HfIrSi in #62 | r2SCAN | minimum Ir–Si interatomic distance: 2.44 Å | minimum Hf–Si interatomic distance: 2.78 Å
HfTiNi2Sn2 in #6 | r2SCAN | computed E_g (direct): 0.52 eV | computed E_gap with SO coupling: 0.51 eV